the aqueous cleavage of the Ge-Si bond of GeH2(SiH3)-SiH3 (a cluster model of SiGe) by OH⁻, 6 further explicit waters, etchant at 1 mol/L, direct path with no adduct by ωB97M-V/C-PCM//B3LYP-D4 (remark: this method missed its lab check) -> Gibbs energy of the reactant complex relative to the separated reactants (25 °C) 37.5 kJ/mol, Gibbs energy of the intermediate relative to the separated reactants (with the bond broken and a new group on the center, 25 °C) 107.9 kJ/mol, Gibbs energy of the second transition state relative to the separated reactants (H transfer, 25 °C) 121.3 kJ/mol, Gibbs energy of the product complex relative to the separated reactants (25 °C) 23.6 kJ/mol